Calculated properties

Ti5Ru6Al in Immm, neutral H interstitial, 24-atom cell
functional: r2SCAN+SOC
near-Fermi-level density of states (DOS, window half-width ≈ 0.4 eV): 0.229 states/eV per atom

Br2Ca3Cu2O4 in No. 139, Cl at the Br position (Cl_Br), 10% Cl substitution
functional: HSE06+D3(BJ)
near-Fermi-level density of states (DOS, window half-width ≈ 0.4 eV): 0.108 states/eV per atom

Ir6Mo5Ta in No. 25
functional: MS1
near-Fermi-level density of states (DOS, window half-width ≈ 0.4 eV): 0.596 states/eV per atom

Ta4FeCo in I422, neutral H interstitial, 24-atom cell
functional: vdW-DF3-opt2
near-Fermi-level density of states (DOS, window half-width ≈ 0.4 eV): 0.977 states/eV per atom

Ge2Hf3 in No. 127, Li at the Hf position (Li_Hf) (4-fold site), substitution level 1/18
functional: GGA-PBEsol
near-Fermi-level density of states (DOS, window half-width ≈ 0.4 eV): 0.579 states/eV per atom

Ta6NbWC8 in Immm, neutral Ta vacancy (site 1 of 3), 32-atom cell
functional: GGA-PBEsol
near-Fermi-level density of states (DOS, window half-width ≈ 0.4 eV): 0.306 states/eV per atom

Hf2PdSi2 in No. 71
functional: HSE
near-Fermi-level density of states (DOS, window half-width ≈ 0.4 eV): 0.407 states/eV per atom

GeH6Zn in No. 148, Li at the Zn position (Li_Zn), substitution level 1/4
functional: PBEsol+SOC
near-Fermi-level density of states (DOS, window half-width ≈ 0.4 eV): 0.117 states/eV per atom